DFT results

With HLE16, we obtain for a (001)-oriented lithium aluminum hydride surface in #88 (thickness t = 13.0 Å) a CBM depth below vacuum of 2.52 eV.